{"compound": "Ru2HoSiC", "space_group": "Cmcm, No. 63", "method": "r2SCAN", "compression modulus [GPa]": 199}
{"compound": "PdAgTl", "space_group": "P63/mmc", "method": "r2SCAN+rVV10", "compression modulus [GPa]": 113}
{"compound": "PtAg intermetallic", "space_group": "P-6m2, No. 187", "method": "r2SCAN+rVV10", "compression modulus [GPa]": 193}
{"compound": "Mo2Cs3O7Br", "space_group": "P63/mmc, No. 194", "method": "r2SCAN", "compression modulus [GPa]": 23}